formula	system	method	remark	result
Br-substituted H:Si(100)-(2×1) (0.8 Br/nm² replacing H, originally one H per dimer atom)	recoil ejection of SiBr from the surface, kick along the outward normal to the group SiBr as a whole, which has 3 Si-Si bonds to the surface and whose Si lies 2.08 Å below the highest atom, 1.18 nm² cell at 0 K	RPBE on r2SCAN geometries	the same calculation in r2SCAN missed its lab check on differences between elements' cohesive energies	frozen-atom removal energy (to take neutral SiBr far away with every atom frozen) 5.65 eV
pristine W(110) after an uptake of 7.1 F atoms nm⁻²	recoil ejection of W from the surface, kick along the outward normal to the W atom, which has 10 W-W and 2 W-F bonds to the surface and lies 1.55 Å below the highest atom, 0.85 nm² cell at 0 K	r²SCAN	this method missed its lab check on differences between elements' cohesive energies; the free atom's calculated spin isn't the real one's	frozen-atom removal energy (to take neutral W far away with every atom frozen) 9.70 eV